DFT results

| crystal | space group | case | method | remark | result |
|---|---|---|---|---|---|
| TiAl3 | I4/mmm | D022 structure, in shear on (001) along [010], other stresses relaxed | r2SCAN | - | strain perpendicular to the slip plane at a shear strain of 21% 3.4 %; strain perpendicular to the slip plane at a shear strain of 22.8% 3.7 %; strain perpendicular to the slip plane at a shear strain of 23.6% 3.9 %; strain perpendicular to the slip plane at a shear strain of 24.1% 3.9 % |
| 2H-AlN | - | nitrogen vacancy adjacent to a calcium-on-aluminum substitution (V$_{\mathrm{N}}$–Ca$_{\mathrm{Al}}$), M$_{tot}$ = 0 μ_B at q = +2, M$_{tot}$ = 1 μ_B at q = +1 | HISS | such values missed their lab check | vertical luminescence energy for conduction-band electron capture, initial defect charge +2 3.41 eV; vertical defect-to-conduction-band transition energy, initial charge +1 5.91 eV; vertical photoluminescence energy for hole capture at charge +1 0.70 eV; vertical absorption energy for exciting a valence band electron to the defect at charge +2 3.21 eV |
| bare Si(111), with adatoms and rest atoms (2×2) | - | Cl atom (bonded to Hf, and to Si of the surface) of intact adsorbed HfCl4, coverage 0.65 per nm² | r2SCAN+rVV10 | the real surface's full reconstruction is left out; partly dissociated, with a bond stretched by over 18%; at best metastable, as a reacted form is lower | internuclear distance of the chlorine-hafnium bond 2.72 Å; distance from adsorbate Cl to the bonded surface Si atom 2.25 Å; height along the surface normal, measured from the adsorbate-free slab's topmost heavy atom 2.2 Å |
| the gas-phase dissociation Nb(CF3)Cl4⁺ → NbCl4 + CF3⁺ | - | - | ωB97M-V//ωB97X-D3(BJ) | not checked against measurements | dissociation energy (T = 0 K) 1.20 eV |
| hydroxylated α-cristobalite SiO$_2$(101) (single silanols, 4.9 OH/nm²) | - | band of the Si-O stretch of O bonded to Hf and Si (mixed with the Hf-O stretch of O bonded to Hf and Si; one mode per cell) at the reacting site before the step O-HfCl3* + tBuOH → O-HfCl2(OtBu)* + HCl (earlier: HfCl4 binds at O-H and loses Cl as HCl), cell area 1.6 nm² | r2SCAN+rVV10 | not checked against measurements | IR intensity per cell with the field normal to the surface 360 km/mol |
| Al2O3 on As-terminated In0.5Ga0.5As(001) | - | O atom (bonded to 3 Al at 1.75 to 1.82 Å; 3.4 Å from the defect's centre; 2.1 Å into the amorphous Al2O3 from the interface) at interstitial H (charge +1; 0.3 Å into the amorphous Al2O3 from the interface) in a stack | r2SCAN ΔSCF on HSE06 geometries | atoms' shifts narrowly missed their lab check; one small model of the interface; the alloy is an ordered stand-in; includes a wider rearrangement of the stack | oxygen 1s binding energy minus its average over the interior of the amorphous Al$_2$O$_3$ lacking the defect 0.31 eV |
| polar Pca2₁ ZrO$_2$ containing La on 6.25% of cation sites together with compensating O-site vacancies on 1.56% of O sites | - | (001) epitaxial film, -3% biaxial strain, alloy modeled by one Zr$_{30}$La$_2$O$_{63}$ SQS, polarization reversal of 32 formula units along the lowest path found without constraints | r2SCAN+rVV10 | - | transition-state cell volume normalised by the number of cation sites 33.21 Å^3; theoretical electronic band gap (at the transition state) 3.94 eV |
| the reaction MoCp2Cl2* + SiH3* → MoCp2Cl* + SiH3Cl* on Mo(110) | - | - | harmonic transition-state theory on RPBE//rev-vdW-DF2 | an adsorbate's ring lies on the surface, and has nearly left its metal; the barrier may be far too high, as the path may not begin at the reactant's lowest pose; only an estimate, as no saddle converged | 300 °C reverse rate constant per site at unit coverages, log10(k/s⁻¹) -18.8 |